Formula, Symmetry, Case, Functional, Result
tetragonal MgLa₂Sn₉, No. 123, "neutral vacancy on the Sn sublattice (V_Sn) (site 2 of 4), 24-atom cell", HSE06, DOS within ~0.4 eV of EF 0.458 states/eV per atom
tetragonal V₂MoSi, No. 131, -, r2SCAN, DOS within ~0.4 eV of EF 0.751 states/eV per atom; modulus of rigidity (Hill average) 127.7 GPa; VRH-averaged elastic modulus E 322.6 GPa; C11 421.1 GPa; C12 131.0 GPa; C13 128.5 GPa
Ta4Mo3, R3m, -, r2SCAN, DOS within ~0.4 eV of EF 0.814 states/eV per atom
trigonal Ru₂Cu₇Al₃, No. 156, "neutral Al-on-Ru antisite defect (Al_Ru) (next to 4 Al, 9 Cu and 1 Ru), 36-atom cell", r²SCAN+SOC, DOS within ~0.4 eV of EF 0.414 states/eV per atom
HfZrNbS₆, -, "neutral vacancy on the Hf sublattice (V_Hf) in a sheet, 36-atom cell", r²SCAN+SOC, DOS within ~0.4 eV of EF 0.025 states/eV per atom
triclinic Ti₂WMoC₃, No. 1, "Ta atom occupying a Mo lattice site (Ta_Mo), 1 in 4", HISS, DOS within ~0.4 eV of EF 0.264 states/eV per atom
triclinic Pt₂Au₁₃, No. 2, "neutral vacancy on the Pt sublattice (V_Pt), 30-atom cell", HSE06, DOS within ~0.4 eV of EF 0.241 states/eV per atom
triclinic Hf₂ZrSn₂Se₁₀, No. 2, "neutral vacancy on the Se sublattice (V_Se) (next to 1 Sn and 2 Zr), 30-atom cell", r²SCAN+D3(BJ), DOS within ~0.4 eV of EF 0.188 states/eV per atom
orthorhombic TaW₅Mo₂, No. 55, "neutral W-on-Ta antisite defect (W_Ta), 32-atom cell", PBEsol, DOS within ~0.4 eV of EF 0.481 states/eV per atom
hexagonal Sc₃Zr₃FeBi₂, No. 189, -, PBEsol, DOS within ~0.4 eV of EF 1.161 states/eV per atom
orthorhombic Ir₁₂Ni₃Ru, No. 71, -, N12, DOS within ~0.4 eV of EF 1.196 states/eV per atom
tetragonal Pt₅SnSb, No. 123, "neutral vacancy on the Pt sublattice (V_Pt) (10-fold site), 28-atom cell", r2SCAN, DOS within ~0.4 eV of EF 0.367 states/eV per atom